With B3LYP-D4/C-PCM with no outer waters, we obtain for Hg(SO4)2(H2O)4²⁻ (aq) (octahedral, singlet, ligand bound by 2 sulfuryl O; ligand, in any protonation state: sulfate) a shortest bond length from Hg to the ligand's sulfuryl O of 2.323 Å, a longest bond length from Hg to the ligand's sulfuryl O of 2.329 Å, a shortest bond length from Hg to water of 2.443 Å and a longest bond length from Hg to water of 2.479 Å.